DFT results

According to r²SCAN, Ag3Ba [Pmma] has an Ep,mid/Ep,max of the three principal plasma energies of 0.81, a flat-surface solar absorptance of 33 %, a −ε1/ε2 at 1064 nm of 0.53, an optical reflectivity at a wavelength of 1064 nm of 72 % and a reflectivity difference ΔR between polarisations at λ = 1064 nm of 10 points.

According to r²SCAN, Cd2Sc [P6222] has an Ep,mid/Ep,max of the three principal plasma energies of 0.78, a flat-surface solar absorptance of 38 %, a visible light transmittance of a film 10 nm thick of 24 %, a −ε1/ε2 at 300 nm of 0.25, an optical reflectivity at a wavelength of 300 nm of 45 % and a reflectivity difference ΔR between polarisations at λ = 300 nm of 4 points.

According to r²SCAN, CaBi2 [Cmcm] has an Ep,mid/Ep,max of the three principal plasma energies of 0.91, a flat-surface solar absorptance of 34 %, a visible light transmittance of a film 10 nm thick of 26 %, a −ε1/ε2 at 633 nm of 0.36, an optical reflectivity at a wavelength of 633 nm of 63 % and a reflectivity difference ΔR between polarisations at λ = 633 nm of 13 points.

According to r²SCAN, BSb3N [P321] has an Ep,mid/Ep,max of the three principal plasma energies of 1, a flat-surface solar absorptance of 28 %, a visible light transmittance of a film 10 nm thick of 12 %, a −ε1/ε2 at 633 nm of 0.65, an optical reflectivity at a wavelength of 633 nm of 76 % and a reflectivity difference ΔR between polarisations at λ = 633 nm of 5 points.